With HISS, we obtain for GaAl₄As₅ [Cm, #8] (remark: doubtful) an electron effective mass of 0.31 m₀.